Computed values

| formula | symmetry | theory | remark | ΔE_f [eV atom⁻¹] |
|---|---|---|---|---|
| La2Mg2NSb2 | I4/mmm, tetragonal | r²SCAN | - | -1.17 |
| Mo2PtRh | P4/mmm, tetragonal | DFT-LDA | doubtful: it includes the strain energy of another functional's geometry | -0.26 |
| MnAg2SnTe4 | I-42m | GGA-PBEsol | - | -0.04 |
| Ca3Cd2O6Sr | C2, monoclinic | HSE | - | -2.31 |